First-principles data

## amorphous SiO2 surface with OH at an areal density of 4.1 nm⁻², C atom (in C11H24N3Zr; bonded to H, 2 C and Zr; one of 5 alike) of reacted ZrCp(NMe2)3 (turned into C11H24N3Zr (with H from the slab, on O)), surface coverage 0.69 nm⁻²
r2SCAN+rVV10 results
remark: one small patch, and a learned potential made the glass; the surface is metastable, as it has a lower form; other products may be lower
internuclear distance of the carbon-hydrogen bond: 1.08 angstrom
carbon–carbon bond length: 1.41 angstrom
internuclear distance of the carbon-zirconium bond: 2.55 angstrom
vertical distance above the highest heavy atom of the adsorbate-free surface: 4.2 angstrom